Simulation summary

crystal, symmetry, method, Sb quadrupolar coupling constant CQ (absolute value) [MHz], highest-frequency Sb NQR line [MHz], nitrogen electric field gradient (Vzz) [×10²¹ V/m²], nitrogen electric field gradient (EFG) asymmetry parameter, N quadrupolar coupling constant CQ (absolute value) [MHz], highest-frequency N NQR line [MHz]
Bi2Ba6SbN, P2_1/c, r²SCAN+rVV10, 83.2, 23.7, 0.93, 0.29, 0.459, 0.377